First-principles data

When Ga$_{N}$ (q = 0) (site 1 of 6) in InGa$_{2}$N$_{3}$ in P3m1 (cell size N$_{atoms}$ = 36) is calculated with DFT-LDA, the net spin moment of the cell is 0.008 μB and the largest spin moment on one atom is 0.003 μB. When V$_{B}$ (q = 0) in GaBP$_{2}$ in P3m1 (cell size N$_{atoms}$ = 36) is calculated with GGA-PBEsol (remark: doubtful), the net spin moment of the cell is 0.019 μB and the largest spin moment on one atom is 0.002 μB. When Pb$_{Sc}$ (site 2 of 2) in CdSc$_{2}$S$_{4}$ in I-4 (1 out of 10) is calculated with r2SCAN meta-GGA, the net spin moment of the cell is 1 μB and the largest spin moment on one atom is 0.126 μB. We ran GGA-PBEsol on Cl$_{O}$ (4-fold site) in NaCu$_{7}$O$_{4}$ in C2/m (1 out of 8) (remark: doubtful: the moment doesn't fit the electron count, so bands are partly filled on this k-mesh) and found that its net spin moment of the cell is 0.619 μB and its largest spin moment on one atom is 0.078 μB. When N$_{O}$ (site 2 of 3) in HfTi$_{3}$O$_{8}$ in Cmmm (6.25% N doping) is calculated with GGA-PBEsol, the net spin moment of the cell is 1 μB. We ran GGA-PBEsol on V$_{Sb}$ (q = 0) in K$_{2}$SbNbO$_{6}$ in Pmm2 (cell size N$_{atoms}$ = 40) and found that its net spin moment of the cell is 5 μB and its largest spin moment on one atom is 0.512 μB. We ran PBE+D3(BJ) on Cl substituting for Te (site 2 of 4) in InGa3Te4 in P3m1 (6.25% Cl) (remark: doubtful: the moment doesn't fit the electron count, so bands are partly filled on this k-mesh) and found that its net spin moment of the cell is 0.712 μB and its largest spin moment on one atom is 0.045 μB. We ran GGA-PBEsol on a neutral Zr vacancy (site 1 of 2) in Ba4Zr3SnO12 in P4/mmm (40-atom cell) and found that its net spin moment of the cell is 3.907 μB and its largest spin moment on one atom is 0.492 μB.